When V3BO6 in Pnma, orthorhombic is calculated with r2SCAN meta-GGA (remark: the magnetic order is undecided), the magnetization M is 0.60 μB/atom. When Hf3AlC in Pm-3m, cubic is calculated with r2SCAN meta-GGA, the magnetization M is 0.00 μB/atom.